Simulation summary

LaYPtZn (space group Amm2) by r2SCAN -> Im ε_inter at ħω = 3 eV 8.1, Im ε_inter at ħω = 5 eV 6.5
YAg4Ga2 (space group Cmmm) by r2SCAN -> Im ε_inter at ħω = 0.5 eV 77, Im ε_inter at ħω = 0.75 eV 45, Im ε_inter at ħω = 1 eV 25, Im ε_inter at ħω = 1.25 eV 18, Im ε_inter at ħω = 1.5 eV 14, Im ε_inter at ħω = 2 eV 11
YPt2Ga (space group P63/mmc) by r2SCAN -> Im ε_inter at ħω = 3 eV 8.6, Im ε_inter at ħω = 5 eV 8.0
Hf8C4N (space group R-3m) by r2SCAN -> Im ε_inter at ħω = 3 eV 9.6, Im ε_inter at ħω = 5 eV 7.3
BaNi6Ga4 (space group P-6m2) by r2SCAN -> Im ε_inter at ħω = 0.5 eV 73, Im ε_inter at ħω = 0.75 eV 51, Im ε_inter at ħω = 1 eV 43, Im ε_inter at ħω = 1.25 eV 35, Im ε_inter at ħω = 1.5 eV 25, Im ε_inter at ħω = 2 eV 18
B2 ScAl (space group Pm-3m) by r2SCAN -> Im ε_inter at ħω = 0.5 eV 7.3, Im ε_inter at ħω = 0.75 eV 12, Im ε_inter at ħω = 1 eV 16, Im ε_inter at ħω = 1.25 eV 22, Im ε_inter at ħω = 1.5 eV 36, Im ε_inter at ħω = 2 eV 31
TiSe (titanium(II) selenide) (space group Pnma) by r2SCAN -> Im ε_inter at ħω = 3 eV 8.1, Im ε_inter at ħω = 5 eV 9.0
Hf6Rh7Ga16 (space group Fm-3m) by r2SCAN -> Im ε_inter at ħω = 0.5 eV 60, Im ε_inter at ħω = 0.75 eV 28, Im ε_inter at ħω = 1 eV 32, Im ε_inter at ħω = 1.25 eV 20, Im ε_inter at ħω = 1.5 eV 18, Im ε_inter at ħω = 2 eV 20
PrMn7O12 (space group C2/m) by r2SCAN+U -> Im ε_inter at ħω = 0.5 eV 20, Im ε_inter at ħω = 0.75 eV 15, Im ε_inter at ħω = 1 eV 11, Im ε_inter at ħω = 1.25 eV 6.3, Im ε_inter at ħω = 1.5 eV 3.5, Im ε_inter at ħω = 2 eV 1.8
Sc4AlSnN2 (space group P-6m2) by r2SCAN -> Im ε_inter at ħω = 3 eV 10, Im ε_inter at ħω = 5 eV 8.0
Li2Sr2Ge3 (space group Cmcm) by r2SCAN -> Im ε_inter at ħω = 0.5 eV 34, Im ε_inter at ħω = 0.75 eV 18, Im ε_inter at ħω = 1 eV 8.3, Im ε_inter at ħω = 1.25 eV 6.3, Im ε_inter at ħω = 1.5 eV 5.9, Im ε_inter at ħω = 2 eV 6.9
Ti6SiC4 (space group Cmcm) by r2SCAN -> Im ε_inter at ħω = 0.5 eV 38, Im ε_inter at ħω = 0.75 eV 33, Im ε_inter at ħω = 1 eV 25, Im ε_inter at ħω = 1.25 eV 21, Im ε_inter at ħω = 1.5 eV 18, Im ε_inter at ħω = 2 eV 22
Ba2AuGa3Ge4 (space group P-4m2) by r2SCAN -> Im ε_inter at ħω = 3 eV 17, Im ε_inter at ħω = 5 eV 6.9
Sc4AuGeO (space group Cmcm) by r2SCAN -> Im ε_inter at ħω = 3 eV 11, Im ε_inter at ħω = 5 eV 6.6
W2FePt (space group I4/mmm) by r2SCAN -> Im ε_inter at ħω = 0.5 eV 91, Im ε_inter at ħω = 0.75 eV 53, Im ε_inter at ħω = 1 eV 58, Im ε_inter at ħω = 1.25 eV 52, Im ε_inter at ħω = 1.5 eV 43, Im ε_inter at ħω = 2 eV 28
MoPt14Cu (space group P4/mmm) by r2SCAN -> Im ε_inter at ħω = 3 eV 12, Im ε_inter at ħω = 5 eV 5.2
SrLa2Ni2 (space group P4/mbm) by r2SCAN -> Im ε_inter at ħω = 0.5 eV 69, Im ε_inter at ħω = 0.75 eV 43, Im ε_inter at ħω = 1 eV 30, Im ε_inter at ħω = 1.25 eV 31, Im ε_inter at ħω = 1.5 eV 23, Im ε_inter at ħω = 2 eV 20
α-elemental tin by r2SCAN -> Im ε_inter at ħω = 0.5 eV 4.4, Im ε_inter at ħω = 0.75 eV 6.1, Im ε_inter at ħω = 1 eV 9.8, Im ε_inter at ħω = 1.25 eV 22, Im ε_inter at ħω = 1.5 eV 22, Im ε_inter at ħω = 2 eV 14
LaTe (lanthanum monotelluride) (space group P63/mmc) by r2SCAN+rVV10 -> Im ε_inter at ħω = 0.5 eV 30, Im ε_inter at ħω = 0.75 eV 22, Im ε_inter at ħω = 1 eV 15, Im ε_inter at ħω = 1.25 eV 10, Im ε_inter at ħω = 1.5 eV 4.0, Im ε_inter at ħω = 2 eV 2.7
TmAu2 (space group I4/mmm) by r2SCAN -> Im ε_inter at ħω = 0.5 eV 8.4, Im ε_inter at ħω = 0.75 eV 9.2, Im ε_inter at ħω = 1 eV 9.1, Im ε_inter at ħω = 1.25 eV 11, Im ε_inter at ħω = 1.5 eV 15, Im ε_inter at ħω = 2 eV 25
Hf3Ti2Sb3 (space group P63/mcm) by r2SCAN -> Im ε_inter at ħω = 3 eV 14, Im ε_inter at ħω = 5 eV 11
AuSnIrS3 (space group Cmcm) by r2SCAN -> Im ε_inter at ħω = 0.5 eV 16, Im ε_inter at ħω = 0.75 eV 6.2, Im ε_inter at ħω = 1 eV 5.0, Im ε_inter at ħω = 1.25 eV 6.4, Im ε_inter at ħω = 1.5 eV 7.2, Im ε_inter at ħω = 2 eV 10
TaRhB3 (space group Cmcm) by r2SCAN -> Im ε_inter at ħω = 3 eV 18, Im ε_inter at ħω = 5 eV 9.1
AgZn3 (space group Pmmn) by r2SCAN -> Im ε_inter at ħω = 0.5 eV 58, Im ε_inter at ħω = 0.75 eV 25, Im ε_inter at ħω = 1 eV 12, Im ε_inter at ħω = 1.25 eV 9.2, Im ε_inter at ħω = 1.5 eV 9.4, Im ε_inter at ħω = 2 eV 27